Relaxed structures from a DFT study of SiH2I2 adsorbed on Si-terminated tetragonal MoSi2(112) precovered with 9.7 CO per nm²

They can include metastable forms and reference structures, such as a clean host or a free molecule. Learned potentials proposed many of the starting structures, and made any amorphous part.

A slab (C12H2I2Mo24O12Si61), relaxed in rev-vdW-DF2 with the first 48 atoms held:
113
Lattice="12.8556 0 0 -3.222 9.6417 0 0 0 27.5" pbc="T T F"
Si 3.178 3.18 6
Si 9.606 3.18 6
Si -0.039 6.394 6
Si 6.389 6.394 6
Si 3.172 9.608 6
Si 9.6 9.608 6
Si 5.609 2.397 6.673
Si 12.036 2.397 6.673
Si 2.392 5.611 6.673
Si 8.82 5.611 6.673
Si -0.825 8.825 6.673
Si 5.603 8.825 6.673
Mo 1.581 1.583 7.321
Mo 8.009 1.583 7.321
Mo 4.793 4.797 7.321
Mo 11.22 4.797 7.321
Mo 1.576 8.011 7.321
Mo 8.004 8.011 7.321
Si 3.982 0.769 7.968
Si 10.41 0.769 7.968
Si 0.765 3.983 7.968
Si 7.193 3.983 7.968
Si 3.977 7.197 7.968
Si 10.404 7.197 7.968
Si 3.196 3.199 8.641
Si 9.624 3.199 8.641
Si -0.02 6.413 8.641
Si 6.407 6.413 8.641
Si 3.191 9.627 8.641
Si 9.619 9.627 8.641
Mo 5.597 2.385 9.289
Mo 12.024 2.385 9.289
Mo 2.38 5.599 9.289
Mo 8.808 5.599 9.289
Mo -0.836 8.813 9.289
Mo 5.591 8.813 9.289
Si 1.57 1.571 9.937
Si 7.997 1.571 9.937
Si 4.781 4.785 9.937
Si 11.209 4.785 9.937
Si 1.564 7.999 9.937
Si 7.992 7.999 9.937
Si 4 0.787 10.609
Si 10.428 0.787 10.609
Si 0.784 4.001 10.609
Si 7.212 4.001 10.609
Si 3.995 7.215 10.609
Si 10.423 7.215 10.609
Mo 3.223 3.222 11.296
Mo 9.596 3.158 11.307
Mo -0.058 6.443 11.302
Mo 6.393 6.394 11.296
Mo 3.202 9.592 11.302
Mo 9.612 9.631 11.298
Si 5.621 2.387 11.933
Si 8.917 5.514 11.853
Si 2.417 5.589 11.867
Si 5.541 8.822 11.924
Si 12.062 2.365 12.061
Si -0.893 8.869 12.07
Si 7.972 8.146 12.349
Si 4.818 4.786 12.647
Si 1.527 8.055 12.58
Si 8.048 1.572 12.686
Si 11.229 4.831 12.688
Si 1.551 1.561 12.909
Mo 0.77 4.134 13.095
Mo 10.392 0.719 13.235
Mo 4.076 0.809 13.153
Mo 10.296 7.226 13.236
Mo 7.258 3.978 13.307
Mo 3.987 7.212 13.385
Si 7.751 6.349 13.803
Si 3.116 9.591 13.827
Si 3.275 3.074 13.924
Si 9.931 3.105 13.871
Si -0.178 6.475 13.872
Si 9.432 9.491 13.914
Si 2.101 5.844 14.353
Si 6.187 8.179 14.407
Si 5.594 2.529 14.649
C 0.829 1.041 14.87
Si 5.515 5.55 14.906
C 1.944 3.77 15.058
C 10.46 0.776 15.242
Si 0.315 2.807 15.179
C 7.962 3.823 15.197
C 9.963 7.013 15.221
Si -0.036 9.532 15.203
C 3.547 7.621 15.296
C 6.779 1.166 15.366
C 11.266 3.502 15.489
C -0.033 7.606 15.585
O 1.716 0.461 15.8
O 2.235 4.991 15.794
C 5.039 3.936 15.952
C 6.247 7.123 16.099
O 8.195 3.823 16.341
O 10.562 0.816 16.404
O 7.399 0.93 16.364
O 11.018 4.18 16.433
O 9.778 6.932 16.365
O 3.308 7.776 16.429
O -0.084 7.033 16.645
O 4.678 3.827 17.093
O 6.641 7.171 17.215
C 0.63 2.874 17.277
I 4.247 0.412 17.843
O 1.292 2.848 18.2
H -1.85 8.523 18.189
Si -0.65 8.606 19.05
H 0.025 7.331 19.378
I 2.01 0.134 21.121

A slab (C12H2I2Mo24O12Si61), relaxed in rev-vdW-DF2 with the first 48 atoms held:
113
Lattice="12.8556 0 0 -3.222 9.6417 0 0 0 27.5" pbc="T T F"
Si 3.178 3.18 6
Si 9.606 3.18 6
Si -0.039 6.394 6
Si 6.389 6.394 6
Si 3.172 9.608 6
Si 9.6 9.608 6
Si 5.609 2.397 6.673
Si 12.036 2.397 6.673
Si 2.392 5.611 6.673
Si 8.82 5.611 6.673
Si -0.825 8.825 6.673
Si 5.603 8.825 6.673
Mo 1.581 1.583 7.321
Mo 8.009 1.583 7.321
Mo 4.793 4.797 7.321
Mo 11.22 4.797 7.321
Mo 1.576 8.011 7.321
Mo 8.004 8.011 7.321
Si 3.982 0.769 7.968
Si 10.41 0.769 7.968
Si 0.765 3.983 7.968
Si 7.193 3.983 7.968
Si 3.977 7.197 7.968
Si 10.404 7.197 7.968
Si 3.196 3.199 8.641
Si 9.624 3.199 8.641
Si -0.02 6.413 8.641
Si 6.407 6.413 8.641
Si 3.191 9.627 8.641
Si 9.619 9.627 8.641
Mo 5.597 2.385 9.289
Mo 12.024 2.385 9.289
Mo 2.38 5.599 9.289
Mo 8.808 5.599 9.289
Mo -0.836 8.813 9.289
Mo 5.591 8.813 9.289
Si 1.57 1.571 9.937
Si 7.997 1.571 9.937
Si 4.781 4.785 9.937
Si 11.209 4.785 9.937
Si 1.564 7.999 9.937
Si 7.992 7.999 9.937
Si 4 0.787 10.609
Si 10.428 0.787 10.609
Si 0.784 4.001 10.609
Si 7.212 4.001 10.609
Si 3.995 7.215 10.609
Si 10.423 7.215 10.609
Mo 3.211 3.232 11.281
Mo 9.606 3.159 11.326
Mo -0.057 6.432 11.322
Mo 6.396 6.39 11.3
Mo 3.197 9.587 11.296
Mo 9.601 9.625 11.289
Si 8.917 5.508 11.849
Si 2.399 5.598 11.831
Si 5.594 2.409 11.95
Si 5.542 8.829 11.911
Si -0.788 2.373 12.047
Si -0.903 8.858 12.055
Si 7.964 8.144 12.342
Si 4.833 4.812 12.597
Si 1.519 8.063 12.592
Si 8.012 1.559 12.669
Si -1.613 4.828 12.697
Si 1.55 1.55 12.901
Mo 4.054 0.835 13.137
Mo 10.387 0.731 13.243
Mo 0.809 4.108 13.154
Mo 10.295 7.2 13.236
Mo 7.236 3.985 13.339
Mo 4.002 7.204 13.377
Si 7.798 6.35 13.807
Si 3.089 9.608 13.818
Si 9.679 3.101 13.863
Si -0.107 6.49 13.901
Si 9.419 9.432 13.897
Si 3.09 3.171 13.998
Si 2.235 5.702 14.356
Si 6.207 8.224 14.381
Si 5.497 2.4 14.6
C 0.744 1.027 14.836
Si 5.52 5.707 14.922
Si -0.091 2.738 14.959
C 9.99 6.984 15.226
C 3.577 7.791 15.236
Si -0.114 9.602 15.184
C 10.446 0.768 15.253
C 7.655 3.904 15.311
C 6.791 1.194 15.37
C 4.259 3.5 15.405
C 10.971 3.498 15.396
C -0.103 7.668 15.543
O 1.656 0.594 15.805
O 4.656 4.692 15.988
C 6.263 7.199 16.09
C 2.18 5.483 16.244
O 7.467 1.004 16.337
O 10.535 0.768 16.417
O 10.722 4.112 16.394
O 9.786 6.916 16.368
O 3.37 7.974 16.377
O 7.838 3.914 16.459
O -0.166 7.126 16.631
C 0.403 2.871 16.868
O 6.666 7.275 17.205
O 2.046 5.378 17.376
I 4.178 0.499 17.778
O 0.601 2.704 17.974
H -1.899 8.566 18.18
Si -0.673 8.645 19.003
H 0.023 7.378 19.316
I 2.034 0.16 21.098

A slab (C12H2I2Mo24O12Si61), relaxed in rev-vdW-DF2 with the first 48 atoms held:
113
Lattice="12.8556 0 0 -3.222 9.6417 0 0 0 27.5" pbc="T T F"
Si 3.178 3.18 6
Si 9.606 3.18 6
Si -0.039 6.394 6
Si 6.389 6.394 6
Si 3.172 9.608 6
Si 9.6 9.608 6
Si 5.609 2.397 6.673
Si 12.036 2.397 6.673
Si 2.392 5.611 6.673
Si 8.82 5.611 6.673
Si -0.825 8.825 6.673
Si 5.603 8.825 6.673
Mo 1.581 1.583 7.321
Mo 8.009 1.583 7.321
Mo 4.793 4.797 7.321
Mo 11.22 4.797 7.321
Mo 1.576 8.011 7.321
Mo 8.004 8.011 7.321
Si 3.982 0.769 7.968
Si 10.41 0.769 7.968
Si 0.765 3.983 7.968
Si 7.193 3.983 7.968
Si 3.977 7.197 7.968
Si 10.404 7.197 7.968
Si 3.196 3.199 8.641
Si 9.624 3.199 8.641
Si -0.02 6.413 8.641
Si 6.407 6.413 8.641
Si 3.191 9.627 8.641
Si 9.619 9.627 8.641
Mo 5.597 2.385 9.289
Mo 12.024 2.385 9.289
Mo 2.38 5.599 9.289
Mo 8.808 5.599 9.289
Mo -0.836 8.813 9.289
Mo 5.591 8.813 9.289
Si 1.57 1.571 9.937
Si 7.997 1.571 9.937
Si 4.781 4.785 9.937
Si 11.209 4.785 9.937
Si 1.564 7.999 9.937
Si 7.992 7.999 9.937
Si 4 0.787 10.609
Si 10.428 0.787 10.609
Si 0.784 4.001 10.609
Si 7.212 4.001 10.609
Si 3.995 7.215 10.609
Si 10.423 7.215 10.609
Mo 3.23 3.217 11.295
Mo 9.586 3.153 11.319
Mo -0.065 6.453 11.313
Mo 3.19 9.59 11.291
Mo 9.625 9.632 11.3
Mo 6.403 6.41 11.378
Si 5.52 8.89 11.838
Si 5.624 2.374 11.918
Si 8.915 5.506 11.86
Si 2.386 5.578 11.867
Si 12.065 2.353 12.054
Si -0.877 8.873 12.062
Si 8.078 8.09 12.343
Si 4.798 4.785 12.471
Si 1.527 8.053 12.597
Si 8.035 1.56 12.717
Si 11.222 4.814 12.699
Si 1.559 1.56 12.918
Mo 0.755 4.122 13.096
Mo 10.393 0.68 13.219
Mo 4.102 0.835 13.187
Mo 10.289 7.215 13.261
Mo 7.24 3.946 13.377
Mo 3.959 7.173 13.369
Si 3.135 9.531 13.832
Si 3.286 3.123 13.945
Si 9.926 3.071 13.885
Si 7.875 6.269 13.925
Si -0.185 6.452 13.881
Si 9.445 9.496 13.912
Si 6.246 7.989 13.982
Si 2.084 5.822 14.366
Si 5.686 2.344 14.712
Si 5.131 5.043 14.75
C 0.839 1.034 14.874
C 1.923 3.739 15.095
C 10.471 0.665 15.228
Si 0.304 2.792 15.187
Si -0.038 9.497 15.216
C 7.937 3.812 15.258
C 10.015 7.104 15.262
C 3.769 7.529 15.331
C 6.926 1.04 15.398
C 11.258 3.473 15.498
C -0.03 7.566 15.553
O 1.724 0.455 15.808
O 2.229 4.973 15.813
C 4.947 3.567 16.059
O 7.64 0.805 16.326
O 10.588 0.646 16.387
O 8.168 3.802 16.402
O 11.005 4.162 16.436
O 9.838 7.074 16.412
O 3.659 7.673 16.482
O -0.036 6.984 16.62
O 4.498 3.462 17.164
C 0.615 2.821 17.35
C 6.408 6.462 17.358
I 4.303 0.263 17.831
O 1.329 2.875 18.232
H 1.864 6.68 18.249
O 6.235 6.169 18.439
Si 1.018 7.65 18.978
H -0.396 7.29 19.225
I 2.088 8.092 21.143

A slab (C12H2I2Mo24O12Si61), relaxed in rev-vdW-DF2 with the first 48 atoms held:
113
Lattice="12.8556 0 0 -3.222 9.6417 0 0 0 27.5" pbc="T T F"
Si 3.178 3.18 6
Si 9.606 3.18 6
Si -0.039 6.394 6
Si 6.389 6.394 6
Si 3.172 9.608 6
Si 9.6 9.608 6
Si 5.609 2.397 6.673
Si 12.036 2.397 6.673
Si 2.392 5.611 6.673
Si 8.82 5.611 6.673
Si -0.825 8.825 6.673
Si 5.603 8.825 6.673
Mo 1.581 1.583 7.321
Mo 8.009 1.583 7.321
Mo 4.793 4.797 7.321
Mo 11.22 4.797 7.321
Mo 1.576 8.011 7.321
Mo 8.004 8.011 7.321
Si 3.982 0.769 7.968
Si 10.41 0.769 7.968
Si 0.765 3.983 7.968
Si 7.193 3.983 7.968
Si 3.977 7.197 7.968
Si 10.404 7.197 7.968
Si 3.196 3.199 8.641
Si 9.624 3.199 8.641
Si -0.02 6.413 8.641
Si 6.407 6.413 8.641
Si 3.191 9.627 8.641
Si 9.619 9.627 8.641
Mo 5.597 2.385 9.289
Mo 12.024 2.385 9.289
Mo 2.38 5.599 9.289
Mo 8.808 5.599 9.289
Mo -0.836 8.813 9.289
Mo 5.591 8.813 9.289
Si 1.57 1.571 9.937
Si 7.997 1.571 9.937
Si 4.781 4.785 9.937
Si 11.209 4.785 9.937
Si 1.564 7.999 9.937
Si 7.992 7.999 9.937
Si 4 0.787 10.609
Si 10.428 0.787 10.609
Si 0.784 4.001 10.609
Si 7.212 4.001 10.609
Si 3.995 7.215 10.609
Si 10.423 7.215 10.609
Mo 3.229 3.237 11.277
Mo 9.602 3.16 11.332
Mo -0.054 6.429 11.318
Mo 6.399 6.391 11.295
Mo 3.192 9.593 11.311
Mo 9.605 9.623 11.298
Si 8.912 5.521 11.845
Si 2.38 5.632 11.842
Si 5.609 2.384 11.927
Si 5.541 8.822 11.921
Si -0.785 2.361 12.055
Si -0.892 8.844 12.077
Si 7.965 8.139 12.345
Si 4.849 4.814 12.549
Si 1.534 8.041 12.613
Si 8.022 1.555 12.667
Si 11.241 4.817 12.686
Si 1.522 1.516 12.932
Mo 4.044 0.84 13.162
Mo 0.811 4.096 13.157
Mo 10.303 7.188 13.235
Mo 10.387 0.724 13.251
Mo 7.221 3.985 13.325
Mo 3.996 7.205 13.38
Si 3.14 3.127 13.796
Si 7.781 6.35 13.819
Si 3.076 9.617 13.839
Si 9.716 3.089 13.863
Si -0.083 6.406 13.879
Si 9.4 9.4 13.925
Si 2.568 5.374 14.397
Si 6.181 8.167 14.402
Si 5.489 2.523 14.63
C 0.753 0.992 14.842
Si 5.491 5.592 14.923
Si -0.086 2.7 14.957
C 7.847 3.867 15.237
C 10.077 6.952 15.23
C 3.504 7.77 15.235
Si -0.116 9.499 15.178
C 10.416 0.733 15.26
C 6.721 1.216 15.384
C 11.002 3.47 15.412
C 0.025 7.561 15.499
O 1.682 0.559 15.8
C 5.061 3.912 15.99
C 6.23 7.147 16.109
C 2.511 5.223 16.254
O 10.486 0.738 16.427
O 7.341 1.023 16.386
O 8.057 3.887 16.383
O 10.774 4.062 16.426
O 9.906 6.858 16.376
O 3.286 7.946 16.374
O 0.097 7 16.58
C 0.411 2.859 16.872
O 4.907 3.773 17.173
O 6.602 7.212 17.233
O 2.478 5.12 17.397
I 4.164 0.407 17.813
O 0.667 2.694 17.967
H -1.811 8.308 18.132
Si -0.62 8.463 18.992
H 0.142 7.237 19.314
I -1.273 9.571 21.074

A slab (C12H2I2Mo24O12Si61), relaxed in rev-vdW-DF2 with the first 48 atoms held:
113
Lattice="12.8556 0 0 -3.222 9.6417 0 0 0 27.5" pbc="T T F"
Si 3.178 3.18 6
Si 9.606 3.18 6
Si -0.039 6.394 6
Si 6.389 6.394 6
Si 3.172 9.608 6
Si 9.6 9.608 6
Si 5.609 2.397 6.673
Si 12.036 2.397 6.673
Si 2.392 5.611 6.673
Si 8.82 5.611 6.673
Si -0.825 8.825 6.673
Si 5.603 8.825 6.673
Mo 1.581 1.583 7.321
Mo 8.009 1.583 7.321
Mo 4.793 4.797 7.321
Mo 11.22 4.797 7.321
Mo 1.576 8.011 7.321
Mo 8.004 8.011 7.321
Si 3.982 0.769 7.968
Si 10.41 0.769 7.968
Si 0.765 3.983 7.968
Si 7.193 3.983 7.968
Si 3.977 7.197 7.968
Si 10.404 7.197 7.968
Si 3.196 3.199 8.641
Si 9.624 3.199 8.641
Si -0.02 6.413 8.641
Si 6.407 6.413 8.641
Si 3.191 9.627 8.641
Si 9.619 9.627 8.641
Mo 5.597 2.385 9.289
Mo 12.024 2.385 9.289
Mo 2.38 5.599 9.289
Mo 8.808 5.599 9.289
Mo -0.836 8.813 9.289
Mo 5.591 8.813 9.289
Si 1.57 1.571 9.937
Si 7.997 1.571 9.937
Si 4.781 4.785 9.937
Si 11.209 4.785 9.937
Si 1.564 7.999 9.937
Si 7.992 7.999 9.937
Si 4 0.787 10.609
Si 10.428 0.787 10.609
Si 0.784 4.001 10.609
Si 7.212 4.001 10.609
Si 3.995 7.215 10.609
Si 10.423 7.215 10.609
Mo 3.215 3.191 11.237
Mo 0.02 0.001 11.305
Mo 9.577 3.182 11.313
Mo -0.045 6.411 11.253
Mo 6.4 6.42 11.338
Mo 3.156 9.609 11.356
Si -0.748 8.772 11.821
Si 5.539 8.881 11.827
Si 2.377 5.541 11.922
Si 8.838 5.583 11.895
Si 5.539 2.395 11.983
Si 11.993 2.355 12.035
Si 1.581 1.836 12.485
Si 8.249 8.089 12.52
Si 8.009 1.588 12.623
Si 4.838 4.789 12.621
Si 11.232 4.852 12.627
Si 1.512 7.965 12.735
Mo 0.679 4.075 13.13
Mo -2.374 7.199 13.233
Mo 10.354 0.735 13.266
Mo 3.942 0.8 13.341
Mo 7.314 4.016 13.386
Mo 3.977 7.097 13.411
Si 9.753 3.159 13.813
Si -0.033 6.449 13.823
Si 6.376 7.802 13.808
Si -1.905 9.561 13.813
Si 3.201 9.47 13.861
Si 8.369 6.223 14.38
Si 2.205 5.644 14.545
Si 5.697 2.485 14.554
Si 12.321 0.933 14.863
Si 3.186 2.688 14.945
Si 5.799 5.556 14.938
C 9.605 0.731 15.126
C 1.781 3.873 15.053
C 0.7 9.448 15.06
Si -0.299 3.208 15.242
C -2.21 7.362 15.235
C 7.75 3.633 15.301
C 10.781 3.907 15.384
C 4.056 7.608 15.36
C 6.449 0.999 15.47
C 4.615 3.462 15.627
C 7.263 6.425 16.019
O 4.878 4.715 16.109
O 10.314 4.744 16.119
O 0.689 8.895 16.087
O 9.247 0.734 16.234
O 0.917 3.809 16.251
C 1.677 6.226 16.342
O 7.909 3.444 16.441
O -2.103 7.523 16.385
O 4.164 7.831 16.496
C 12.11 0.221 16.593
O 6.498 0.715 16.632
O 7.316 6.967 17.082
O 1.564 6.485 17.445
O 8.701 9.506 17.662
I 2.423 1.178 18.235
H 2.122 4.329 18.939
I -0.983 3.333 19.036
Si 1.434 3.104 19.411
H 1.644 2.871 20.862

A slab (C12H2I2Mo24O12Si61), relaxed in rev-vdW-DF2 with the first 48 atoms held:
113
Lattice="12.8556 0 0 -3.222 9.6417 0 0 0 27.5" pbc="T T F"
Si 3.178 3.18 6
Si 9.606 3.18 6
Si -0.039 6.394 6
Si 6.389 6.394 6
Si 3.172 9.608 6
Si 9.6 9.608 6
Si 5.609 2.397 6.673
Si 12.036 2.397 6.673
Si 2.392 5.611 6.673
Si 8.82 5.611 6.673
Si -0.825 8.825 6.673
Si 5.603 8.825 6.673
Mo 1.581 1.583 7.321
Mo 8.009 1.583 7.321
Mo 4.793 4.797 7.321
Mo 11.22 4.797 7.321
Mo 1.576 8.011 7.321
Mo 8.004 8.011 7.321
Si 3.982 0.769 7.968
Si 10.41 0.769 7.968
Si 0.765 3.983 7.968
Si 7.193 3.983 7.968
Si 3.977 7.197 7.968
Si 10.404 7.197 7.968
Si 3.196 3.199 8.641
Si 9.624 3.199 8.641
Si -0.02 6.413 8.641
Si 6.407 6.413 8.641
Si 3.191 9.627 8.641
Si 9.619 9.627 8.641
Mo 5.597 2.385 9.289
Mo 12.024 2.385 9.289
Mo 2.38 5.599 9.289
Mo 8.808 5.599 9.289
Mo -0.836 8.813 9.289
Mo 5.591 8.813 9.289
Si 1.57 1.571 9.937
Si 7.997 1.571 9.937
Si 4.781 4.785 9.937
Si 11.209 4.785 9.937
Si 1.564 7.999 9.937
Si 7.992 7.999 9.937
Si 4 0.787 10.609
Si 10.428 0.787 10.609
Si 0.784 4.001 10.609
Si 7.212 4.001 10.609
Si 3.995 7.215 10.609
Si 10.423 7.215 10.609
Mo 12.835 0.007 11.293
Mo 3.204 3.18 11.308
Mo 9.59 3.161 11.307
Mo -0.052 6.413 11.325
Mo 6.406 6.405 11.307
Mo 3.176 9.608 11.332
Si 8.901 5.532 11.808
Si 2.385 5.578 11.839
Si 5.58 2.392 11.941
Si 12.03 2.431 11.863
Si -0.844 8.8 11.917
Si 5.547 8.828 11.907
Si 7.994 8.22 12.412
Si 1.565 1.614 12.644
Si 4.814 4.824 12.617
Si 8.03 1.592 12.667
Si 11.213 4.827 12.723
Si 1.526 7.994 12.702
Mo 0.779 4.005 13.145
Mo 10.306 7.254 13.236
Mo 4.006 0.79 13.335
Mo 7.213 4.019 13.349
Mo 10.478 0.865 13.354
Mo 4.023 7.217 13.389
Si 7.817 6.386 13.789
Si 9.618 3.292 13.885
Si 3.171 9.617 13.856
Si 9.578 9.638 13.89
Si 3.004 3.223 14.044
Si -0.093 6.386 13.987
Si 2.151 5.75 14.362
Si 6.245 8.251 14.373
Si -1.057 9.03 14.493
Si -0.609 2.501 14.566
Si 5.547 2.532 14.557
Si 5.523 5.77 14.934
C 9.922 6.897 15.18
C 3.898 0.741 15.348
C 9.963 0.913 15.301
C 4.253 3.583 15.345
C 7.624 3.974 15.323
C 3.553 7.755 15.263
C 6.615 1.239 15.496
C 10.887 3.591 15.485
C -0.264 7.65 15.623
O 4.63 4.749 15.969
C 0.436 2.069 16.094
C 6.272 7.255 16.093
C 2.026 5.375 16.211
O 9.702 6.814 16.321
O 9.771 0.969 16.446
O 3.315 7.926 16.396
O 3.913 0.716 16.515
O 7.82 3.978 16.47
O 10.791 4.208 16.492
O 7.05 1.01 16.574
O -0.015 7.413 16.758
O 1.093 2.108 17.035
O 6.653 7.347 17.216
O 1.829 5.09 17.301
H 8.893 9.371 17.394
Si 8.932 9.345 18.886
H 8.126 8.235 19.445
I -1.583 9.047 19.535
I 11.254 1.843 19.678

A slab (C12Mo24O12Si60), relaxed in rev-vdW-DF2 with the first 48 atoms held:
108
Lattice="12.8556 0 0 -3.222 9.6417 0 0 0 27.5" pbc="T T F"
Si 3.178 3.18 6
Si 9.606 3.18 6
Si -0.039 6.394 6
Si 6.389 6.394 6
Si 3.172 9.608 6
Si 9.6 9.608 6
Si 5.609 2.397 6.673
Si 12.036 2.397 6.673
Si 2.392 5.611 6.673
Si 8.82 5.611 6.673
Si -0.825 8.825 6.673
Si 5.603 8.825 6.673
Mo 1.581 1.583 7.321
Mo 8.009 1.583 7.321
Mo 4.793 4.797 7.321
Mo 11.22 4.797 7.321
Mo 1.576 8.011 7.321
Mo 8.004 8.011 7.321
Si 3.982 0.769 7.968
Si 10.41 0.769 7.968
Si 0.765 3.983 7.968
Si 7.193 3.983 7.968
Si 3.977 7.197 7.968
Si 10.404 7.197 7.968
Si 3.196 3.199 8.641
Si 9.624 3.199 8.641
Si -0.02 6.413 8.641
Si 6.407 6.413 8.641
Si 3.191 9.627 8.641
Si 9.619 9.627 8.641
Mo 5.597 2.385 9.289
Mo 12.024 2.385 9.289
Mo 2.38 5.599 9.289
Mo 8.808 5.599 9.289
Mo -0.836 8.813 9.289
Mo 5.591 8.813 9.289
Si 1.57 1.571 9.937
Si 7.997 1.571 9.937
Si 4.781 4.785 9.937
Si 11.209 4.785 9.937
Si 1.564 7.999 9.937
Si 7.992 7.999 9.937
Si 4 0.787 10.609
Si 10.428 0.787 10.609
Si 0.784 4.001 10.609
Si 7.212 4.001 10.609
Si 3.995 7.215 10.609
Si 10.423 7.215 10.609
Mo 3.221 3.217 11.296
Mo 9.589 3.169 11.307
Mo -0.061 6.44 11.301
Mo 6.4 6.394 11.306
Mo 3.205 9.591 11.302
Mo 9.616 9.626 11.295
Si 5.617 2.38 11.938
Si 8.911 5.524 11.862
Si 2.417 5.58 11.875
Si 5.536 8.823 11.922
Si 12.038 2.37 12.048
Si -0.865 8.864 11.951
Si 7.98 8.151 12.369
Si 1.528 8.04 12.588
Si 8.03 1.572 12.697
Si 4.811 4.777 12.657
Si 11.23 4.825 12.662
Si 1.541 1.592 12.804
Mo 4.043 0.778 13.116
Mo 0.769 4.103 13.084
Mo 10.374 0.734 13.227
Mo 7.254 3.979 13.322
Mo 10.387 7.299 13.314
Mo 3.983 7.203 13.388
Si 7.78 6.352 13.829
Si 3.086 9.594 13.839
Si 3.251 3.029 13.93
Si 9.93 3.125 13.875
Si -0.177 6.371 13.88
Si 9.415 9.561 13.907
Si 2.082 5.853 14.362
Si 6.188 8.179 14.395
Si 5.549 2.521 14.658
Si -0.554 9.148 14.728
Si 5.517 5.551 14.912
C 0.735 1.024 15.007
C 1.95 3.763 15.057
C 10.361 0.82 15.235
Si 0.32 2.818 15.218
C 7.934 3.792 15.218
C 10.005 7.048 15.288
C 3.538 7.632 15.298
C 6.688 1.157 15.424
C 11.262 3.532 15.5
O 1.72 0.439 15.795
O 2.227 4.987 15.792
C 0.053 7.67 15.784
C 5.016 3.943 15.968
C 6.253 7.134 16.098
O 7.242 0.901 16.449
O 10.413 0.874 16.398
O 8.173 3.776 16.359
O 11.023 4.255 16.412
O 9.808 6.987 16.428
O 3.295 7.792 16.429
O 0.17 7.201 16.852
O 4.645 3.83 17.099
O 6.643 7.191 17.213
C 0.645 2.924 17.289
O 1.265 2.809 18.231
